Simulation summary

compound & space group & system & functional & remark & Q$_{vac}$ (equilibrium, from the most stable site) [eV] \\
\hline
Re & #194 & solute Cr atoms & optB86b-vdW on r2SCAN geometries & the same calculation in r2SCAN missed its lab check on differences between solutes & 4.72 \\
Zr & P63/mmc & dissolved Sc & optB86b-vdW on r2SCAN geometries & the same calculation in r2SCAN missed its lab check on differences between solutes & 2.80 \\
Ag & #225 & solute Bi atoms & r2SCAN & this method missed its lab check on differences between solutes & 1.23 \\
W & #223 & solute Ti atoms & PBEsol on r2SCAN geometries & the same calculation in r2SCAN missed its lab check on differences between solutes & 6.63 \\